Computed values

Q: What does learned potential, on a structure that it relaxed and DFT didn't give for the (0001) surface of Sm2Os3Zn [P63/mmc] (slab: large)?
A: The E_ads(N) from an ML potential on its own relaxed geometry without DFT relaxation is -1.28 eV, the E_ads(O) from an ML potential on its own relaxed geometry without DFT relaxation is -1.16 eV and the adsorption energy of N relative to that of O from a machine-learned potential, on a structure relaxed with that potential rather than DFT is -0.13 eV.

Task: estimate the r²SCAN+rVV10 result for B-tantalum(V) oxide.
Answer: bulk modulus B 142 GPa